DFT results

r2SCAN gives CoSi (space group Pnma) (+0.5% uniaxial strain along [010]) a lowest ω<sub>opt</sub>(Γ) (< 0 if imaginary) of 153.9 1/cm.
PET-OMat-S (machine-learned potential) predicts that ScTiNbAu (space group P4mm) has a lowest ω<sub>opt</sub>(Γ) (< 0 if imaginary) of 101.6 1/cm.
rVV10 gives Pt1 S2 Se2 Sn1 (space group P-3m1) a lowest ω<sub>opt</sub>(Γ) (< 0 if imaginary) of 30.97 1/cm.
r2SCAN gives F6 Fe1 Pb1 (space group Fm-3m) a lowest ω<sub>opt</sub>(Γ) (< 0 if imaginary) of -29.09 1/cm.